Simulation summary

r²SCAN gives Y$_2$MnGa$_6$ in Fm$\bar{3}$m an absorption of a small sphere in water (400 to 700 nm) of 11 μm²/μm³ and an absorption of a small sphere in water (700 to 1350 nm) of 5.1 μm²/μm³. HSE06 gives ZnTe5 in Cmmm a theoretical band gap with spin-orbit coupling of 0.00 eV. r²SCAN gives VRh$_6$Pt in P4/mmm an absorption of a small sphere in water (400 to 700 nm) of 6.4 μm²/μm³ and an absorption of a small sphere in water (700 to 1350 nm) of 1.8 μm²/μm³. r²SCAN predicts that ScTiIr2 in P4/mmm has a permittivity at 633 nm (ε1) of 7.2 and a permittivity at 633 nm (ε2) of 29.